DFT results

[transition-state theory on rev-vdW-DF2//r²SCAN+rVV10 (no better than guessing on published processes)] bare Mo(110) versus amorphous HfO2 with 6.7 OH per nm², initial uptake of tetrakis(dimethylamido)molybdenum with no inhibitor, precursor at 10 Pa (remark: this method missed its lab check on sticking probabilities; first steps on ideal surfaces, not a film's selectivity; one patch of a glass that a learned potential made; this approach missed its lab check on selectivity; uptake on Mo(110) may be too high): lg of the substrate-to-substrate uptake rate ratio, Mo(110) divided by HfO₂, T = 150 °C = 1.0, lg of the substrate-to-substrate uptake rate ratio, Mo(110) divided by HfO₂, T = 250 °C = 2.8, lg of the substrate-to-substrate uptake rate ratio, Mo(110) divided by HfO₂, T = 350 °C = 3.9